Simulation summary

r2SCAN on HSE06 geometries run on β-gallium(III) oxide, Hg_Ga, charge +1, spin 1, on the Ga site with 6 O at a mean 2.00 Å, about Cs symmetry, nucleus: Ga with 6 O at 1.92 to 2.08 Å, 3.14 Å from the atom with the most spin, mean of 2 alike (remark: the isotropic part lacks core polarization; in a test radical the isotropic part was over 25% off the all-electron value) finished: isotropic ⁶⁹Ga hyperfine coupling a = -24.6 MHz, axial ⁶⁹Ga hyperfine coupling b (A∥ = a + 2b) = 0.26 MHz
r2SCAN on HSE06 geometries run on wurtzite gallium(III) nitride in P6_3mc, hexagonal, Be_i-P_N associate, charge +1, spin 1/2, about Cs symmetry, nucleus: Ga with 4 N at 1.93 to 2.02 Å, 3.74 Å from the atom with the most spin, mean of 2 alike (remark: this charge is never the stable one; the isotropic part lacks core polarization; in a test radical the isotropic part was over 25% off the all-electron value) finished: isotropic ⁶⁹Ga hyperfine coupling a = 77.3 MHz, axial ⁶⁹Ga hyperfine coupling b (A∥ = a + 2b) = 2.41 MHz